Al₃In₄Sb₇ [R3m], +3% biaxial strain parallel to (0001), zero out-of-plane strain; PBEsol; strain-induced change in total energy 19.02 meV atom⁻¹; ⟨σ_∥⟩ (tension positive) 2.940 GPa
Ru₂FeNb₃Ti₆ [Cmmm], -4.5% strain applied along the [100] axis; MACE-MPA-0 (machine-learned potential); average volume per atom 15.7 A^3/atom
Fe₂MgSr₃O₉ [P-3m1], -4.5% biaxial strain parallel to (0001), zero out-of-plane strain; SOGGA11; computed energy band gap 0.51 eV
W₃S₂Se₂Te₂ [P3m1], at 1.5 GPa; HSE06+D3; lattice parameter a 3.279 Å; c 19.90 Å; crystal density 9.218 g/cm³; ⟨d_NN⟩ 2.503 Å; d_min(W–first shell) 2.402 Å; longest center-to-vertex distance in the W coordination polyhedron 2.685 Å
NiS2 [P-3m1]; r²SCAN+D3(BJ); electronic density of states near the Fermi level (within about 0.2 eV) 0.401 states/eV per atom; average Fermi velocity 4.074 10⁵ m/s; Hill-averaged shear modulus G_H 33.39 GPa; Hill Young's modulus E_H 85.09 GPa; elastic stiffness constant C11 218.1 GPa; elastic stiffness constant C12 70.66 GPa
ordered PbS₀.₂₅Te₀.₇₅ [P4/mmm], -1% strain applied along the [001] axis; PET-OMat-S (machine-learned potential); average volume per atom 33.2 A^3/atom
Pd3InSn2 [P63/mmc]; HSE06 (remark: doubtful: it includes the strain energy of another functional's geometry); enthalpy of formation -0.59 eV per atom
α-WB [I4₁/amd]; BEEF-vdW; electronic density of states near the Fermi level (within about 0.2 eV) 0.306 states/eV per atom
GaBPAs [R3m], +2.4% biaxial strain parallel to (0001), zero out-of-plane strain; HSE06; ⟨d_NN⟩ 2.118 Å; d_min(P–first shell) 1.963 Å; longest center-to-vertex distance in the P coordination polyhedron 1.963 Å
Cr₂HfN [Cmmm]; mBEEF; enthalpy of formation -0.27 eV per atom
CuAgN2C2O2 [P-1], P-1 order with 100% unlike pairs; LDA; m_e* 1.49 m₀
RhHf₃ [Pm-3n]; BLYP; enthalpy of formation -0.34 eV per atom
CaAsF [Cmcm]; r²SCAN; average volume per atom 18.2 A^3/atom
MnCrAs₂ [Pmn2₁], biaxial ε_∥ = +1%, (100) plane; HSEsol (remark: doubtful: it relaxed to a cell whose proportions differ from the given one's by over 8%); computed energy band gap 0.00 eV
ordered Sn₂PbS₁.₅Te₁.₅ [P2/m]; SevenNet-l3i5 (machine-learned potential); B_0 36 GPa
Bi₂Sn₃Se₃Te₃ [C2/m], +3% biaxial strain parallel to (010), zero out-of-plane strain; PBEsol; electronic density of states near the Fermi level (within about 0.4 eV) 0.322 states/eV per atom; strain-induced change in total energy 17.70 meV atom⁻¹; ⟨σ_∥⟩ (tension positive) 2.946 GPa